First-principles data

1. the reaction BH3* → BH2* + H* on Rh(211) precovered with 5.6 Cl per nm², 1.07 nm² cell: harmonic transition-state theory on optB88-vdW//rev-vdW-DF2 (remark: the same calculation in rev-vdW-DF2 missed its lab check on clean surfaces' barriers) log10 of the forward rate constant in s⁻¹ (200 °C) 13.0, log10 of the forward rate constant in s⁻¹ (300 °C) 13.1, log10 of the forward rate constant in s⁻¹ (400 °C) 13.1, log10 of the backward rate constant in s⁻¹ (300 °C, per site at unit coverages) 9.5
2. the reaction SiH2F* → SiHF* + H* on Co/Si-terminated CoSi2(110): harmonic transition-state theory on optB88-vdW//rev-vdW-DF2 (remark: the same calculation in rev-vdW-DF2 missed its lab check on barriers) log10 of the forward rate constant in s⁻¹ (200 °C) 12.3, log10 of the forward rate constant in s⁻¹ (300 °C) 12.5, log10 of the forward rate constant in s⁻¹ (400 °C) 12.6, log10 of the backward rate constant in s⁻¹ (300 °C, per site at unit coverages) 13.0